Simulation summary

Compound	System	Theory	Remark	Result
silicon (100)-(2×1) with a single bromine on each dimer atom	etch step (*Si)SiBr3 + *Si-Br → *Si-*Si + SiBr4(g), where the two that stay were already bonded before the step (SiBr4 leaving, with a neighbour's Br; once the site has reacted with 2 HBr), 1.18 nm² cell	r2SCAN+rVV10	includes the strain of a crowded layer	change in zero-point energy from initial state to transition state -0.04 eV; ZPE correction to ΔEr to the separated products -0.04 eV
alpha-cristobalite SiO2 (101) surface, single silanol coverage 4.9 /nm²	reaction O-H* + Y(MeCp)3 → O-Y(MeCp)2* + MeCpH (first ligand exchange), 1.63 nm² cell	r2SCAN+rVV10	-	ΔE_ZPE of the intrinsic activation barrier (adsorbed state → TS) -0.15 eV; ZPE correction to the transition state energy, referenced to the separated reactants -0.12 eV; ZPE correction to the adsorption energy of the unreacted adsorbed state 0.03 eV; ZPE contribution to the overall reaction energy, with reactants and products both at infinite separation -0.04 eV
clean Si(001)-(2×1) with one subsurface Ge atom just below the reaction site	reaction GeH4(g) → GeH3* + H* (dissociative adsorption) at the two atoms of one dimer (bare Si and bare Si), 2.36 nm² cell	r2SCAN+rVV10	-	ΔE_ZPE of the intrinsic activation barrier (adsorbed state → TS) -0.03 eV; ZPE correction to the transition state energy, referenced to the separated reactants 0.00 eV; ZPE correction to the adsorption energy of the unreacted adsorbed state 0.03 eV; change in the product's energy relative to the separated reactants on including ZPE 0.06 eV